Computed values

1. ordered AlSb$_{0.125}$As$_{0.875}$ (space group F-43m), interstitial sodium atom, atomically ordered alloy: HSE06 (remark: a lower state may be missing; this method missed its lab check) highest stable charge 1 e, lowest stable charge 0.00 e
2. ordered Ga$_{0.75}$Al$_{0.25}$P (space group P-43m), beryllium at the aluminum position, atomically ordered alloy: HSE06 (remark: not checked against measurements) highest stable charge 0.00 e, lowest stable charge -1 e
3. rhombohedral perovskite lanthanum aluminate, yttrium at the aluminum position: DD-RSH-CAM (remark: a charge may not be stable; a further charge may be stable) highest stable charge 1 e
4. ordered Mg$_{0.5}$Zn$_{0.5}$Se (space group P-4m2), lanthanum at the magnesium position, atomically ordered alloy: r²SCAN+rVV10 with HSE06 band edges (remark: this method missed its lab check) highest stable charge 1 e, lowest stable charge 0.00 e
5. magnesium aluminate spinel (space group Fd-3m), antimony at the aluminum position: HSE06 highest stable charge 2 e, lowest stable charge -4 e
6. ordered Hf$_{0.5}$Zr$_{0.5}$O$_{2}$ (space group Cmmm), calcium at the hafnium position: HSE06 (remark: a further charge may be stable) highest stable charge 1 e, lowest stable charge -2 e
7. luzonite Ga$_{0.75}$Al$_{0.25}$As, carbon at the gallium position, atomically ordered alloy: DD-RSH-CAM (remark: this method missed its lab check) highest stable charge 1 e, lowest stable charge -1 e
8. ordered AlSb$_{0.5}$As$_{0.5}$ (space group P-4m2), interstitial boron atom, atomically ordered alloy: r²SCAN+rVV10 with HSE06 band edges (remark: a lower state may be missing) highest stable charge 1 e, lowest stable charge -1 e
9. ordered Ga$_{0.875}$Al$_{0.125}$As (space group F-43m), iodine at the arsenic position, ordered alloy, 16e site, 1 Al + 3 Ga neighbours at a mean 2.45 Å: HSE06 (remark: a further charge may be stable) highest stable charge 2 e, lowest stable charge 0.00 e
10. rock-salt lead selenide, interstitial oxygen atom: DD-RSH-CAM (remark: a further charge may be stable; a lower state may be missing; this method missed its lab check) highest stable charge 0.00 e, lowest stable charge -2 e
11. ordered In$_{0.25}$Al$_{0.75}$P (space group P-43m), molybdenum at the indium position, atomically ordered alloy: DD-RSH-CAM highest stable charge 1 e, lowest stable charge -1 e
12. ordered GeSe$_{0.25}$S$_{0.75}$ (space group P-1), antimony at the selenium position, atomically ordered alloy: r²SCAN+rVV10 with HSE06 band edges (remark: this method missed its lab check) highest stable charge 1 e, lowest stable charge -1 e
13. alpha-germanium selenide (space group Pnma), silver at the germanium position: r²SCAN+rVV10 with HSE06 band edges (remark: a further charge may be stable; this method missed its lab check) highest stable charge 0.00 e, lowest stable charge -1 e
14. rutile GeO2 (space group P42/mnm), Pd on Ge's site: r²SCAN with HSE06 band edges highest stable charge 0.00 e, lowest stable charge -1 e
15. wurtzite beryllium oxide, cadmium at the beryllium position: r²SCAN with HSE06 band edges (remark: a further charge may be stable) highest stable charge 1 e, lowest stable charge -2 e
16. zircon-type ZrSiO$_{4}$, cerium at the zirconium position: HSE06 (remark: a further charge may be stable; not checked against measurements) highest stable charge 0.00 e, lowest stable charge -1 e
17. bixbyite dysprosium oxide, niobium at the dysprosium position, lattice site of multiplicity 8 and Wyckoff letter a, bonded to 6 O, bond lengths averaging 2.28 Å: HSE06 highest stable charge 2 e, lowest stable charge -1 e
18. stibnite antimony trisulfide, chlorine at the sulfur position, Wyckoff 4c, CN = 3 (Sb), d$_{avg}$ = 2.75 Å: HSE06 (remark: this method missed its lab check) highest stable charge 1 e, lowest stable charge -1 e
19. ordered GeSe$_{0.75}$S$_{0.25}$ (space group P-1), interstitial palladium atom, atomically ordered alloy: r²SCAN+rVV10 with HSE06 band edges (remark: a lower state may be missing; a further charge may be stable; a charge may not be stable) highest stable charge 2 e, lowest stable charge 0.00 e
20. BiSbTe3 (space group P2/m), Cu on Bi's site, an ordered alloy: r²SCAN+rVV10 with HSE06 band edges (remark: a further charge may be stable; this method missed its lab check) highest stable charge 0.00 e, lowest stable charge -2 e